Computed values

Ni5In in Cmmm, (100) surface, 5.5 Å film
functional: DFT (LDA)
magnetic moment: 0.31 μ_B/atom

Ti2TaGe2 in P4/mbm
functional: HSE03+SOC
mean density of states in a window of roughly ±0.2 eV centred on EF: 0.370 states/eV per atom

Co7Ge2Si2 in P-6m2, neutral Co antisite on the Si site (CoSi), 33-atom cell
functional: DFT (r2SCAN)
average outward relaxation of the first-neighbor shell around the defect: 0.022 Å
greatest distance moved by any host atom: 0.071 Å

Hg2SeTe in P-4m2, Br substituting for Se, 1 in 8
functional: DFT (PBEsol)
energy of substitution: -0.18 eV